Simulation summary

Formula, Symmetry, Case, Method, Remark, Result
TaNbB4, Cmmm, -, DFT-LDA, doubtful: it includes the strain energy of another functional's geometry, total-energy difference E − E(ordered P6/mmm) -0.508 meV/atom
HfZn3Ga3, R-3m, -1% biaxial strain in the (0001) plane, HSE06 hybrid DFT, -, DOS within ~0.2 eV of E_F 0.214 states/eV per atom; energy difference ΔE with respect to the unstrained lattice 2.504 meV/atom; mean in-plane stress σ_∥ (positive = tensile) -2.321 GPa
cubic Cu7In, Fm-3m, -, HSE06 hybrid DFT, -, volume 13 Å³/atom
cubic NiMgAs, F-43m, at the lattice parameters of NiZnAs, WC, -, net magnetization 0.0 μB per atom